Simulation summary

With DFT-r2SCAN, we obtain for Er$_\text{Ba}$ in tetragonal TiBaO$_3$ [P4mm, #99] (remark: the perfect host is probably unstable at 0 K) a Bader charge of the Er atom in charge state +1 of 2.22 e.